compound  symmetry  case  method  remark  defect formation energy [eV]
In2Ga3As4Sb  I-4m2  neutral As-on-In antisite, 30-atom cell, from the pure elements  HSE06  doubtful: it includes the strain energy of another functional's geometry  1.72